wurtzite AlN with Zn on 16.7% of the cation sites and V on 8.33% of the cation sites, stress-free, one quasi-random Al36Zn8V4N48 cell / LDA (remark: the same calculation in r2SCAN+rVV10 missed its lab check; the gap is narrow, which makes responses unsure) / optical permittivity perpendicular to c: 5.71 / optical permittivity along c: 6.17
wurtzite Al₀.₆₇Sc₀.₃₃N with carbon and oxygen impurities occupying 4.17% and 4.17% of the anion sublattice, respectively, zero stress, one Al₃₂Sc₁₆C₂N₄₄O₂ special quasirandom structure (SQS) / PBEsol (remark: the same calculation in r2SCAN+rVV10 missed its lab check) / optical permittivity perpendicular to c: 5.48 / optical permittivity along c: 5.93